Q: What does r2SCAN meta-GGA give for rutile GeO2:Mo (P42/mnm) with Mo_Ge on 2.08% of Ge sites, 7.5×10²⁰ cm⁻³ (periodic neutral impurities, r2SCAN lattice of the undoped host, spin-orbit coupling neglected) (remark: not checked against measurements)?
A: The computed mean energy of the second-lowest majority-spin impurity band in the gap (above the valence band edge) is 2.00 eV, the computed bottom of the second-lowest majority-spin impurity band in the gap (above the valence band edge) is 1.99 eV, the computed top of the second-lowest majority-spin impurity band in the gap (above the valence band edge) is 2.00 eV, the filling of the second-lowest majority-spin impurity band in the gap is 100 %, the share on Mo of the second-lowest majority-spin impurity band in the gap is 70 % and the share on Mo's neighbors of the second-lowest majority-spin impurity band in the gap is 21 %.